Calculated properties

DFT (r2SCAN) gives cubic YScCu4 (No. 216) an absorption of a small sphere in water (400 to 700 nm) of 23 μm²/μm³ and an absorption of a small sphere in water (700 to 1350 nm) of 6.1 μm²/μm³.

DFT (r2SCAN) predicts that Y5MgS6 (C2/m) has a reflectance (450 nm) of 30 %, a reflectance (550 nm) of 67 %, a reflectance (633 nm) of 75 % and a reflectance (650 nm) of 75 %.

DFT (r2SCAN) predicts that RhPd4Pt5 (P4/mmm) has an energy of formation of -0.04 eV/atom.

r2SCAN+rVV10 gives BaIn2As2 (P2/m) an electrons per atom (filled shells, Ba 5p) of 6.0, a band centre from the valence band top (filled shells, Ba 5p) of -13.81 eV, an electrons per atom (filled shells, In 5s) of 1.1, a band centre from the valence band top (filled shells, In 5s) of -5.76 eV, an electrons per atom (filled shells, In 5p) of 1.8 and an electrons per atom (filled shells, As 4s) of 1.6.